Simulation summary

| Formula | Symmetry | Functional | Remark | E_f [eV/atom] |
|---|---|---|---|---|
| Ba2TlSbO6 | I4/m | rVV10 | - | -2.09 |
| In₃As₂ | P3̄m1, No. 164 | PBEsol | - | -0.01 |
| MgAu₂SiSe₂Te₂ | C2, No. 5 | PET-OMAD-S+D3(BJ) (machine-learned potential) | - | -0.23 |
| LaIr2B2C | I4/mmm | HSE06 | doubtful: it includes the strain energy of another functional's geometry | -0.64 |
| W₂SiGe | Pmmm, No. 47 | r2SCAN | - | 0.43 |
| Ca2Al2In | Immm | PET-MAD-S 1.6 (machine-learned potential) | - | -0.33 |
| Mo₃Se₄Te₂ | P3̄m1, No. 164 | rVV10 | - | -0.24 |
| InScN₂ | Pmmn, No. 59 | r2SCAN | - | -1.05 |